Calculated properties

Calculations on the (100) surface of La11Ga20SbO48 [F222] with r²SCAN yield a surface energy of 1.18 J/m2.
Calculations on ArRh34S30 [Pm-3m, No. 221] (no spin) with r²SCAN yield a density of 7.45 g/cm³, a cohesive energy of 4.68 eV/atom and a states at Fermi level of 0.351 per eV per atom.
Calculations on the Zr3GeC(130) surface [Cmcm, No. 63] with r²SCAN yield a work function of 3.92 eV.
Calculations on HfSi2O6 [C2/c] with r2SCAN+rVV10 yield a density of 4.87 g/cm³, an energy above competing phases of 64 meV/atom and a cohesive energy of 7.01 eV/atom.
Calculations on MgZnS2 [P-4m2] with DD-RSH-CAM with spin-orbit coupling yield a computed band gap of 4.68 eV.
Calculations on MoY2O5 [Pnma, No. 62] with r2SCAN+U yield a volume of 11.4 Å³/atom.
With r²SCAN, we obtain for SrCu4Al6 [P-6m2] a density of 4.76 g/cm³, an energy above competing phases of 38 meV/atom, a cohesive energy of 3.83 eV/atom and a states at Fermi level of 0.24 per eV per atom.
With HSE06, we obtain for TlLiRb2Cl6 [Fm-3m, No. 225] a computed band gap of 2.93 eV.
Calculations on the (0001) surface of Pt2In3 [P-3m1] with r2SCAN+rVV10 yield a work function of 4.19 eV.
With r²SCAN, we obtain for LuRuB2 [Pnma] (face: (1 0 1), rich: B) a surface energy of the lowest termination of (101) at the B-rich limit of 1.89 J/m² and a work function of the lowest termination of (101) at the B-rich limit of 3.37 eV.
Calculations on hexagonal yttrium indium oxide [P63cm, No. 185] with HSE06 with spin-orbit coupling where it matters, at 300 K yield a density-of-states mass of the electrons in HSE06 of 0.40 mₑ.
Calculations on SnIn4Se8 [R3m, No. 160] with HSE06 yield a computed least direct gap of 0.58 eV and a computed band gap with spin-orbit coupling of 0.40 eV.